DFT results

monoclinic hafnium(IV) oxide (space group No. 14), Zr$_\text{Hf}$–La$_\text{Hf}$, spin magnetic moments of 1 and 0 μB in charge states 0 and -1, respectively by HISS (remark: such values missed their lab check) => classical (Franck-Condon) emission energy for radiative electron capture at charge 0 3.66 eV